Formula & Symmetry & Case & Method & Remark & Result \\
\hline
Hf-Pb compound Hf2Pb & I4/mcm & - & HSE06 hybrid DFT & doubtful & density of states within about 0.2 eV of the Fermi level 0.241 states/eV per atom \\
ordered In0.5Ga0.5As0.25Sb0.75 & R-3m & constrained to the In2Ga2PSb3 lattice & r2SCAN meta-GGA & doubtful & density of states within about 0.2 eV of the Fermi level 0.502 states/eV per atom \\
CoPtFe6 & P-6m2 & - & TM & not the ground state & density of states within about 0.2 eV of the Fermi level 0.867 states/eV per atom; spin polarisation near the Fermi level -65.01 %; largest spin moment on one atom 2.748 μB \\
titanium niobium nitride (TiNbN) & P4/nmm & constrained to the ZrNbN lattice & rSCAN & - & density of states within about 0.2 eV of the Fermi level 0.518 states/eV per atom \\
Ta4TiPt3 & Cmmm & - & GAM & - & density of states within about 0.2 eV of the Fermi level 0.797 states/eV per atom \\
U-Rh-Al compound URh5Al2 & I4/mmm & - & HSE06 hybrid DFT & - & density of states within about 0.2 eV of the Fermi level 0.574 states/eV per atom \\
barium hafnium phosphide (BaHfP2) & R-3m & - & DFT (PBEsol) & - & density of states within about 0.2 eV of the Fermi level 0.194 states/eV per atom; mean Fermi velocity 5.573 10⁵ m/s \\
gold copper silicide (Au3Cu4Si) & P4/mmm & - & WC & - & density of states within about 0.2 eV of the Fermi level 0.300 states/eV per atom \\